With r2SCAN meta-GGA, we obtain for Cr substituting for Si in Bi4Si3O12 in I-43d (1 in 6) a lattice constant a of 10.36 Å, a doped-site bond distance d_avg, averaged over the 4 nearest neighbours of 1.767 Å and a volumetric strain based on volume per atom of 1.400 %.

Calculations on a lithium dopant on a palladium site (14-fold site) in tetragonal Pd5Mg2P2 in P4/mmm, no. 123 (1 in 20) with r2SCAN meta-GGA yield a lattice constant a of 4.065 Å, a c of 8.341 Å, a doped-site bond distance d_avg, averaged over the 14 nearest neighbours of 2.886 Å and a volumetric strain based on volume per atom of 0.084 %.

Calculations on ZrGeO4 in I41/a with HSE06 hybrid DFT yield a lattice constant a of 4.863 Å, a c of 10.55 Å, a mass per unit volume of 6.065 g/cm³, a mean nearest-neighbour distance of 1.829 Å and a smallest interatomic separation of 1.767 Å. As measured, ZrGeO4 (I41/a) has a = 4.871, c = 10.57 Å (scheelite).

With r2SCAN meta-GGA, we obtain for BaMgGaSn2 in I-4m2 a lattice constant a of 4.739 Å, a c of 12.73 Å, a mass per unit volume of 5.445 g/cm³, a mean nearest-neighbour distance of 3.047 Å and a smallest interatomic separation of 2.888 Å.